Computed values

Formula	Space group	Theory	Result
monoclinic CuReF₆	Cc	r2SCAN	conduction-band effective mass 8° off the bc-plane normal 11 m₀; electron mass 8° off the c-axis 30 m₀; electron effective mass along the b axis 46 m₀
monoclinic C₇H₉ClO₃	P2₁	r2SCAN+rVV10	electron effective mass along the b axis 4.3 m₀
monoclinic WSb₂O₆	P2₁	r2SCAN	electron effective mass along the b axis 0.91 m₀; effective mass of electrons at an angle of 2° to the crystallographic a axis 1.7 m₀
orthorhombic BaCaCdSb₂	Cmc2₁	r2SCAN+rVV10	electron mass parallel to the a-axis 0.13 m₀; electron mass parallel to the c-axis 0.78 m₀; electron effective mass along the b axis 1.0 m₀